DFT results

* C<sub>2</sub>Fe<sub>5</sub>Mn<sub>5</sub>Si<sub>2</sub> (Cmcm, no. 63): DFT-r2SCAN NN Fe–C separation 2.00 Å, NN Mn–C separation 2.06 Å, NN Fe–Si separation 2.33 Å, NN Mn–Fe separation 2.57 Å
* La7YAl8O24 (Pm-3m): DFT-r2SCAN NN Al–O separation 1.88 Å, NN Y–O separation 2.64 Å, NN La–O separation 2.66 Å
* Au<sub>5</sub>GaPd<sub>2</sub> (Pbam, no. 55): DFT-r2SCAN NN Pd–Ga separation 2.59 Å, NN Au–Ga separation 2.74 Å, first-neighbor distance r(Au–Au) 2.79 Å
* Ba<sub>3</sub>Cu<sub>4</sub>Pd<sub>4</sub> (I-43m, no. 217): DFT-r2SCAN NN Pd–Cu separation 2.49 Å, NN Ba–Cu separation 3.23 Å
* B<sub>2</sub>Co<sub>5</sub>Mn<sub>2</sub>Sn (P4/mbm, no. 127): DFT-r2SCAN NN Co–B separation 2.01 Å, NN Mn–B separation 2.51 Å, NN Co–Sn separation 2.52 Å
* MnRuPdGa (F-43m): DFT-r2SCAN NN Mn–Pd separation 2.63 Å, NN Mn–Ru separation 2.63 Å, NN Ru–Ga separation 2.63 Å
* AgHfSi (P-6m2, no. 187): DFT-r2SCAN NN Ag–Si separation 2.50 Å, NN Hf–Ag separation 2.95 Å
* Cs3SbO4 (Pnma): r2SCAN+rVV10 NN Sb–O separation 1.88 Å, NN Cs–O separation 2.85 Å
* Cs<sub>3</sub>F<sub>9</sub>HgNa<sub>2</sub> (P-3m1, no. 164): DFT-r2SCAN NN Hg–F separation 2.11 Å, NN Na–F separation 2.20 Å, NN Cs–F separation 2.98 Å
* Ga<sub>3</sub>Hf<sub>2</sub>N<sub>3</sub>V<sub>4</sub> (C2/c, no. 15): DFT-r2SCAN NN V–N separation 2.01 Å, NN Hf–N separation 2.19 Å, first-neighbor distance r(Ga–Ga) 2.67 Å
* K2RhNp3O12 (P1): r2SCAN+U NN Np–O separation 1.93 Å, NN Rh–O separation 1.94 Å, NN K–O separation 2.72 Å
* AgBaIn<sub>4</sub>Pd<sub>2</sub> (R-3m, no. 166): DFT-r2SCAN NN Pd–In separation 2.76 Å, NN Ag–In separation 2.87 Å, NN Ba–In separation 3.54 Å
* CrHfN<sub>2</sub> (I4<sub>1</sub>/amd, no. 141): DFT-r2SCAN NN Cr–N separation 2.12 Å, NN Hf–N separation 2.20 Å
* Ca<sub>3</sub>LaNP<sub>2</sub> (Immm, no. 71): DFT-r2SCAN NN Ca–N separation 2.33 Å, NN La–N separation 2.40 Å, NN Ca–P separation 2.84 Å
* C<sub>15</sub>HF<sub>11</sub>N<sub>2</sub>O<sub>2</sub> (Cmc2<sub>1</sub>, no. 36): r2SCAN+rVV10 NN C–H separation 1.09 Å, NN C–O separation 1.20 Å, NN C–F separation 1.33 Å, NN C–N separation 1.37 Å, first-neighbor distance r(C–C) 1.38 Å
* La2Pd3Al4Sn (P-4m2): DFT-r2SCAN NN Pd–Al separation 2.46 Å, NN Al–Sn separation 2.71 Å, NN La–Al separation 3.32 Å